Computed values

HSE06 hybrid DFT predicts that Cs₂PtTe₂S (P2₁/m, no. 11) has a theoretical bandgap energy of 1.4 eV.
HSE06 hybrid DFT predicts that Al₃O₄(OH) (Cc, no. 9) has a theoretical bandgap energy of 7.9 eV.
GW (G0W0 from HSE06) predicts that rock-salt SnTe (start: HSE06) has a theoretical bandgap energy of 0.2 eV. In experiments on it, the band gap is 0.18 eV.
HSE06 hybrid DFT gives SbPO₄ (P2₁/m, no. 11) a theoretical bandgap energy of 5.6 eV.
HSE06 hybrid DFT predicts that ZnAlPS (Pca21) has a theoretical bandgap energy of 3.4 eV.
HSE06 hybrid DFT predicts that LiMg₂InTe₄ (I-42m, no. 121) has a theoretical bandgap energy of 2.7 eV.
HSE06 hybrid DFT predicts that Gd₂YMg₂Si₃O₁₁N (I-4, no. 82) has a theoretical bandgap energy of 3.7 eV.
HSE06 hybrid DFT predicts that BaSr(O2)2 (C2/m) has a theoretical bandgap energy of 4.7 eV.